Calculated properties

With r2SCAN, we obtain for BaO6H4 (space group P1) a volume of 10.6 A^3/atom. Calculations on C10H13NaO9 (space group P-1) with r2SCAN+rVV10 shifted to the HSE06 gap yield a refractive index in the long-wavelength limit of 1.60, an electronic part of the relative permittivity (ε_el) of 2.55, a 589 nm refractive index of 1.61, a birefringence Δn at long wavelengths of 0.198, a birefringence at 589 nm of 0.209 and an Abbe number of 58. Calculations on Sc5PdAl4 (space group P4/mmm) with r2SCAN yield an imaginary dielectric function ε_2 (interband only) at 3 eV of 12 and an imaginary dielectric function ε_2 (interband only) at 5 eV of 7.9. With r2SCAN+rVV10, we obtain for InSiS3 (space group P-31m) a bulk modulus B_0 of 36 GPa. Calculations on CaYMgZn (space group P4mm) with r2SCAN yield a ratio of absorption cross-section to particle volume for a small sphere suspended in water at wavelengths of 400 to 700 nm of 24 μm²/μm³ and a ratio of absorption cross-section to particle volume for a small sphere suspended in water at wavelengths of 700 to 1350 nm of 7.3 μm²/μm³. Calculations on K3Sr2RuO6 (space group C2/m) with r2SCAN yield a ΔE_hull of 0.0 meV per atom, a cohesive energy of 4.45 eV/atom and a theoretical density of 4.22 g/cm^3. Calculations on NaPtUS3 (space group Cmcm) with r2SCAN yield an electron effective mass of 5.30 m_e. Calculations on Ca4ZnGa (space group P4/mmm) with r2SCAN yield a ρλ product along the least favorable axis of 18.0 ×10⁻¹⁶ Ω m² and a transport spin polarization of 1 %. With r2SCAN+rVV10, we obtain for C22H30N4O12Zn3 (space group P-1) a per-atom electron population of the occupied C(2p) states of 2.6, an occupied C 2p band centre relative to the VBM of -5.35 eV, a per-atom electron population of the occupied O(2p) states of 4.8 and an occupied O 2p band centre relative to the VBM of -3.68 eV. Calculations on BaLaCu2As2 (space group P-3m1) with r2SCAN yield an unscreened Drude plasma frequency ħω_p of 2.34 eV, a lowest of the three principal unscreened plasma energies of 0.71 eV, a lowest-energy plasmon of 12.38 eV, a solar absorptance at zero transmittance of 61 %, a fraction of daylight transmitted by a 10-nm-thick film of 30 % and a width of the energy range where the principal components of Re ε differ in sign of 0.00 eV. Calculations on Ta2Sb2S7 (space group Imm2) with r2SCAN+rVV10 yield an average QTAIM charge of Ta of 1.94 e, an average QTAIM charge of Sb of 1.12 e and an average QTAIM charge of S of -0.87 e. With r2SCAN+rVV10, we obtain for La3Te4 (space group I-43d) a ratio of absorption cross-section to particle volume for a small sphere suspended in water at wavelengths of 400 to 700 nm of 5.5 μm²/μm³ and a ratio of absorption cross-section to particle volume for a small sphere suspended in water at wavelengths of 700 to 1350 nm of 5.4 μm²/μm³. Calculations on AgAu6Ga (space group Amm2) with r2SCAN yield a real part of the dielectric function at 633 nm of -16 and an imaginary part of the dielectric function at 633 nm of 9.0. With r2SCAN, we obtain for VMo5Ge2 (space group P-4m2) a volume of 14.7 A^3/atom. With r2SCAN, we obtain for Ag2Nb3TeSe6 (space group Amm2) an imaginary dielectric function ε_2 (interband only) at 0.5 eV of 1.9, an imaginary dielectric function ε_2 (interband only) at 0.75 eV of 0.34, an imaginary dielectric function ε_2 (interband only) at 1 eV of 0.50, an imaginary dielectric function ε_2 (interband only) at 1.25 eV of 3.5, an imaginary dielectric function ε_2 (interband only) at 1.5 eV of 9.2 and an imaginary dielectric function ε_2 (interband only) at 2 eV of 9.6. With r2SCAN, we obtain for Pd3InAl2 (space group P4/mmm) a NN Pd–Al separation of 2.60 Å and a NN Pd–In separation of 2.89 Å. With r2SCAN+rVV10, we obtain for Ba3Ce2ThBi6 (space group C2/m) a volume of 39.0 A^3/atom. Calculations on Li3NpN3 (space group Pm-3m) with r2SCAN yield a V_zz(Li) of 0.44 ×10²¹ V/m², a (V_xx − V_yy)/V_zz at the Li site of 0.00, an absolute value of eQV_zz/h at the lithium nucleus of 0.429 MHz, a highest pure quadrupole resonance frequency of lithium of 0.215 MHz, a V_zz(Np) of 0.00 ×10²¹ V/m² and a V_zz(N) of -0.44 ×10²¹ V/m². Calculations on TaCuAu (space group P-6m2) with r2SCAN yield an imaginary dielectric function ε_2 (interband only) at 3 eV of 15 and an imaginary dielectric function ε_2 (interband only) at 5 eV of 8.5. With r2SCAN + spin-orbit coupling, we obtain for C6HCl6N (space group Pbcm) a valence-band spin splitting Δ_v of 0.00 meV, a valence-band spin-splitting constant of 0.00 eV Å, a conduction-band spin splitting of 0.00 meV and a conduction band spin splitting parameter α_c of 0.00 eV Å. With r2SCAN, we obtain for Y2AuGa (space group Amm2) a NN Au–Ga separation of 2.86 Å, a NN Y–Ga separation of 3.02 Å and a NN Y–Au separation of 3.03 Å. With r2SCAN+rVV10, we obtain for Ba3MnNpS6 (space group R-3c) a V_zz(Ba) of 4.93 ×10²¹ V/m², a (V_xx − V_yy)/V_zz at the Ba site of 0.09, an absolute value of eQV_zz/h at the barium nucleus of 28.2 MHz, a highest pure quadrupole resonance frequency of barium of 14.1 MHz, a V_zz(Mn) of -0.29 ×10²¹ V/m² and a (V_xx − V_yy)/V_zz at the Mn site of 0.02. Calculations on BaO2 (space group P21/c) with HSE06 yield a theoretical direct gap E_g^dir of 4.44 eV and a theoretical electronic band gap E_g with SOC included of 4.41 eV. With r2SCAN, we obtain for CaZn2Sn2 (space group P4/nmm) a lightness (L*) of 81, a CIELAB a* of 0.00, a b* coordinate in CIELAB colour space of -2 and a CIELAB chroma C* of 2. With r2SCAN, we obtain for MgPtAl3 (space group P21/m) a width of the energy range where the principal components of Re ε differ in sign of 0.00 eV and an absorptive part ε_2 of the interband dielectric function averaged from 800 to 2500 nm of 43. With r2SCAN, we obtain for Zr2TaRu5Si2 (space group P4/mbm) a per-atom electron population of the occupied Zr(4d) states of 2.8, a zirconium 4d band centre (filled states only, Fermi level at zero) of -2.97 eV, a per-atom electron population of the occupied Ta(5d) states of 3.7, a tantalum 5d band centre (filled states only, Fermi level at zero) of -3.40 eV, a per-atom electron population of the occupied Ru(4d) states of 7.4 and a ruthenium 4d band centre (filled states only, Fermi level at zero) of -3.20 eV. With r2SCAN+U, we obtain for GaAlCr2O6 (space group R3) a theoretical energy band gap of 3.10 eV. Calculations on Pt2NiGe (space group P4/mmm) with r2SCAN + spin-orbit coupling yield a magneto-crystalline anisotropy energy density K_MCA of 5.17 MJ/m³ and a MCA energy of 1.8 meV per magnetic atom. With r2SCAN, we obtain for YAc3P2N6 (space group P-3m1) an electron effective mass of 0.75 m_e. With r2SCAN + spin-orbit coupling, we obtain for Ca2GaGeP (space group P21/m) a valence-band spin splitting Δ_v of 0.00 meV, a valence-band spin-splitting constant of 0.00 eV Å, a conduction-band spin splitting of 0.00 meV and a conduction band spin splitting parameter α_c of 0.00 eV Å. Calculations on Mg3ZrAu4 (space group P4/mmm) with r2SCAN yield a bare plasma frequency ω_pl of 6.29 eV, an rms Fermi velocity ⟨v_F²⟩^(1/2) of 8.65 ×10⁵ m/s, a bulk resistivity × electron mean free path of 11.3 ×10⁻¹⁶ Ω m², a smallest principal plasma frequency of 5.27 eV, a largest intraband plasma frequency of 6.74 eV and a ρλ along the most favorable axis of 9.78 ×10⁻¹⁶ Ω m². With r2SCAN, we obtain for Sc3NiGa3 (space group C2/m) a lightness (L*) of 76, a CIELAB a* of 0.00, a b* coordinate in CIELAB colour space of 5 and a CIELAB chroma C* of 5.